| Crystal | Case | Functional | Remark | Result |
|---|---|---|---|---|
| amorphous indium gallium oxide with an atomic In:Ga ratio of 1:2 | O atom (bonded to 2 In and 1 Ga; 3.94 Å from the defect) at interstitial H (charge +1; as a hydroxyl; nearest metals In at 2.5 Å, In at 2.5 Å, In at 2.7 Å, Ga at 2.7 Å and Ga at 2.7 Å) | DFT (r2SCAN) | such values missed their lab check; a learned potential made the glass | nuclear quadrupole coupling constant C_Q of ¹⁷O 3.89 MHz; electric field gradient asymmetry parameter 0.72 |
| amorphous gallium zinc oxide with an atomic Ga:Zn ratio of 5:1 | O atom (bonded to 2 Ga and 1 Zn; to 2 Ga and 2 Zn without the defect; 2.08 Å from the defect) at an O vacancy (charge 0; the missing O was bonded to 3 Ga; nearest metals Ga at 1.5 Å, Ga at 1.6 Å, Ga at 2.2 Å, Ga at 3.1 Å and Zn at 3.5 Å) | DFT (r2SCAN) | such values missed their lab check; a learned potential made the glass | nuclear quadrupole coupling constant C_Q of ¹⁷O 4.68 MHz; electric field gradient asymmetry parameter 0.27 |
| amorphous In-Ga-Zn-O (In:Ga:Zn = 3:2:1) | O atom (bonded to 2 In and 1 Ga; 3.61 Å from the defect) at interstitial H (charge -1; as H on metal; nearest metals Zn at 1.8 Å, In at 1.8 Å, In at 2.7 Å, Zn at 3.3 Å and Zn at 3.3 Å) | HSE06 on r2SCAN geometries | such values missed their lab check; a learned potential made the glass; usually not the lowest form at this charge | nuclear quadrupole coupling constant C_Q of ¹⁷O 5.60 MHz |
| amorphous In-Ga oxide (In:Ga = 2:1) | O atom (bonded to 2 In and 1 Ga; 3.93 Å from the defect) at interstitial H (charge -1; as a hydroxyl; nearest metals In at 2.1 Å, In at 2.4 Å, In at 2.4 Å, In at 2.7 Å and In at 2.8 Å) | DFT (r2SCAN) | such values missed their lab check; a learned potential made the glass; the structure isn't a minimum in HSE06; it may ionize in a larger cell; metals trap two of the electrons, and in HSE06 such forms are almost never as stable as charge +1 | nuclear quadrupole coupling constant C_Q of ¹⁷O 4.32 MHz; electric field gradient asymmetry parameter 0.43 |
| amorphous indium zinc oxide with an atomic In:Zn ratio of 1:3 | O atom (bonded to 4 Zn; 3.76 Å from the defect) at an O vacancy (charge +2; the missing O was bonded to 4 Zn; nearest metals Zn at 2.2 Å, Zn at 2.4 Å, Zn at 2.5 Å, Zn at 2.8 Å and Zn at 3.5 Å) | DFT (r2SCAN) | such values missed their lab check; a learned potential made the glass | nuclear quadrupole coupling constant C_Q of ¹⁷O 2.08 MHz; electric field gradient asymmetry parameter 0.72 |
| amorphous In-Zn oxide (In:Zn = 1:5) | O atom (bonded to 4 Zn; 2.78 Å from the defect) at an O vacancy (charge 0; the missing O was bonded to 1 In and 3 Zn; nearest metals Zn at 1.6 Å, Zn at 2.1 Å, Zn at 2.3 Å, In at 2.6 Å and Zn at 3.3 Å) | HSE06 on r2SCAN geometries | such values missed their lab check; a learned potential made the glass | nuclear quadrupole coupling constant C_Q of ¹⁷O 2.19 MHz |
| amorphous In-Ga-Zn-O (In:Ga:Zn = 1:4:1) | O atom (bonded to 1 In and 2 Ga at 1.85 to 2.14 Å), defect-free, quenched sample 6 | r2SCAN with semicore states | such values missed their lab check; a learned potential made the glass | nuclear quadrupole coupling constant C_Q of ¹⁷O 5.15 MHz |
| amorphous indium zinc oxide with an atomic In:Zn ratio of 1:2 | O atom (bonded to 1 In and 3 Zn; 2.48 Å from the defect) at an O vacancy holding one H (charge -1; as H on metal; the missing O was bonded to 5 Zn; nearest metals Zn at 1.8 Å, Zn at 1.9 Å, Zn at 2.1 Å, Zn at 2.2 Å and Zn at 2.3 Å) | LAK on r2SCAN geometries | such values missed their lab check; a learned potential made the glass; it may ionize in a larger cell; metals trap two of the electrons, and in HSE06 such forms are almost never as stable as charge +1 | nuclear quadrupole coupling constant C_Q of ¹⁷O 3.24 MHz |
| amorphous In-Ga-Zn oxide (In:Ga:Zn = 2:3:1) | O atom (bonded to 1 In and 2 Ga at 1.84 to 2.11 Å) (the lower in coupling of 2 such), defect-free, quenched sample 6 | r2SCAN with semicore states | such values missed their lab check; a learned potential made the glass | nuclear quadrupole coupling constant C_Q of ¹⁷O 4.22 MHz |
| amorphous indium gallium oxide with an atomic In:Ga ratio of 1:5 | O atom (bonded to 1 In and 2 Ga; 2.92 Å from the defect) at an O vacancy with one H 4.1 Å away (charge +1; as H on metal; the missing O was bonded to 3 Ga; the metals nearest to the vacant site are Ga at 2.2 Å, Ga at 2.6 Å, Ga at 2.9 Å, Ga at 3.1 Å and Ga at 3.1 Å) | HSE06 on r2SCAN geometries | such values missed their lab check; a learned potential made the glass | nuclear quadrupole coupling constant C_Q of ¹⁷O 5.78 MHz |
| amorphous gallium zinc oxide with an atomic Ga:Zn ratio of 1:2 | O atom (bonded to 4 Zn; to 3 Zn without the defect; 3.85 Å from the defect) at interstitial H (charge -1; as a hydroxyl; nearest metals Ga at 2.3 Å, Ga at 2.5 Å, Ga at 2.5 Å, Zn at 3.0 Å and Zn at 3.5 Å) | LAK on r2SCAN geometries | such values missed their lab check; a learned potential made the glass; metals trap two of the electrons, and in HSE06 such forms are almost never as stable as charge +1 | nuclear quadrupole coupling constant C_Q of ¹⁷O 1.76 MHz |
| amorphous gallium zinc oxide with an atomic Ga:Zn ratio of 1:1 | O atom (bonded to 2 Ga and 1 Zn; 2.97 Å from the defect) at interstitial H (charge -1; as H on metal; nearest metals Zn at 1.6 Å, Zn at 1.7 Å, Ga at 2.8 Å, Ga at 3.3 Å and Zn at 3.4 Å) | DFT (r2SCAN) | such values missed their lab check; a learned potential made the glass; usually not the lowest form at this charge; includes a lasting rearrangement of the glass | nuclear quadrupole coupling constant C_Q of ¹⁷O 5.79 MHz; electric field gradient asymmetry parameter 0.66 |
| amorphous In-Ga-Zn oxide (In:Ga:Zn = 5:1:3) | O atom (bonded to 2 In, 1 Ga and 1 Zn; 2.79 Å from the defect) at an O vacancy with one H 3.8 Å away (charge -1; as H on metal; the missing O was bonded to 1 Ga and 2 Zn; the metals nearest to the vacant site are In at 1.6 Å, In at 1.8 Å, Zn at 1.9 Å, Zn at 3.5 Å and In at 3.6 Å) | DFT (r2SCAN) | such values missed their lab check; a learned potential made the glass; it may ionize in a larger cell; metals trap two of the electrons, and in HSE06 such forms are almost never as stable as charge +1 | nuclear quadrupole coupling constant C_Q of ¹⁷O 3.47 MHz; electric field gradient asymmetry parameter 0.55 |
| amorphous indium zinc oxide with an atomic In:Zn ratio of 2:1 | O atom (bonded to 2 In and 2 Zn; 3.54 Å from the defect) (the lower in coupling of 2 such) at an O vacancy holding two H (charge +2; as one H on metal and a hydroxyl; the missing O was bonded to 4 In; nearest metals In at 2.1 Å, In at 2.3 Å, In at 2.3 Å, In at 2.7 Å and Zn at 3.7 Å) | LAK on r2SCAN geometries | such values missed their lab check; a learned potential made the glass | nuclear quadrupole coupling constant C_Q of ¹⁷O -1.96 MHz |
| amorphous gallium zinc oxide with an atomic Ga:Zn ratio of 2:1 | O atom (bonded to 2 Ga and 1 Zn; 3.79 Å from the defect) at interstitial H (charge -1; as a hydroxyl; nearest metals Ga at 2.4 Å, Ga at 2.6 Å, Ga at 2.9 Å, Zn at 3.0 Å and Ga at 3.1 Å) | HSE06 on r2SCAN geometries | such values missed their lab check; a learned potential made the glass; metals trap two of the electrons | nuclear quadrupole coupling constant C_Q of ¹⁷O 5.42 MHz |
| InGaZnO4 in a low-density amorphous state at 4.75 g/cm³ | O atom (bonded to 2 In and 1 Ga; 3.44 Å from the defect) at an O vacancy (charge +2; the missing O was bonded to 2 Ga and 2 Zn; nearest metals Ga at 1.7 Å, Zn at 2.1 Å, Ga at 2.5 Å, Zn at 2.7 Å and Ga at 3.1 Å) | DFT (r2SCAN) | such values missed their lab check; a learned potential made the glass; includes a lasting rearrangement of the glass | nuclear quadrupole coupling constant C_Q of ¹⁷O -5.29 MHz; electric field gradient asymmetry parameter 0.61 |
| amorphous In-Ga-Zn-O (In:Ga:Zn = 1:1:2) | O atom (bonded to 1 In, 1 Ga and 2 Zn; 2.94 Å from the defect) at an O vacancy (charge +2; the missing O was bonded to 4 Zn; nearest metals Zn at 1.9 Å, Zn at 2.2 Å, Zn at 2.4 Å, Zn at 2.7 Å and Zn at 2.9 Å) | DFT (r2SCAN) | such values missed their lab check; a learned potential made the glass | nuclear quadrupole coupling constant C_Q of ¹⁷O -3.06 MHz; electric field gradient asymmetry parameter 0.60 |
| amorphous In-Ga-Zn-O (In:Ga:Zn = 2:1:3) | O atom (bonded to 1 In, 1 Ga and 1 Zn; 3.02 Å from the defect) at interstitial H (charge +1; as a hydroxyl; nearest metals Zn at 2.4 Å, In at 2.5 Å, Zn at 2.7 Å, In at 2.7 Å and Ga at 3.0 Å) | LAK on r2SCAN geometries | such values missed their lab check; a learned potential made the glass; includes a lasting rearrangement of the glass | nuclear quadrupole coupling constant C_Q of ¹⁷O 4.79 MHz |
| amorphous In-Ga-Zn-O (In:Ga:Zn = 4:1:1) | O atom (bonded to 2 Ga and 1 Zn; 4.00 Å from the defect) at an O vacancy (charge 0; the missing O was bonded to 2 In, 1 Ga and 1 Zn; nearest metals Zn at 1.7 Å, Ga at 1.7 Å, In at 2.4 Å, In at 2.4 Å and Ga at 3.3 Å) | LAK on r2SCAN geometries | such values missed their lab check; a learned potential made the glass | nuclear quadrupole coupling constant C_Q of ¹⁷O 4.72 MHz |
| amorphous indium zinc oxide with an atomic In:Zn ratio of 1:1 | O atom (neighbours In at 2.03 Å (which has 5 O), In at 2.12 Å (5 O), In at 2.20 Å (6 O); 2.98 Å from the defect) at interstitial H (charge -1; as H on metal; nearest metals In at 1.8 Å, Zn at 2.6 Å, In at 3.1 Å, Zn at 3.1 Å and Zn at 3.1 Å) | LAK on r2SCAN geometries | such values missed their lab check; a learned potential made the glass; usually not the lowest form at this charge | nuclear quadrupole coupling constant C_Q of ¹⁷O 5.16 MHz; electric field gradient asymmetry parameter 0.56 |